DFT results

G₀W₀@r2SCAN, before the exciton run on BaGa2GeS6 [P1] finished: theoretical G₀W₀ quasiparticle gap (excitonic effects neglected) = 4.42 eV
G₀W₀@r2SCAN, before the exciton run on C22H4O2F8 [P-1] finished: theoretical G₀W₀ quasiparticle gap (excitonic effects neglected) = 3.93 eV
G₀W₀@r2SCAN, before the exciton run on MgBeTe2 [I-42d] finished: theoretical G₀W₀ quasiparticle gap (excitonic effects neglected) = 3.58 eV
G₀W₀@r2SCAN, before the exciton run on pyrochlore Lu2Sn2O7 finished: theoretical G₀W₀ quasiparticle gap (excitonic effects neglected) = 5.00 eV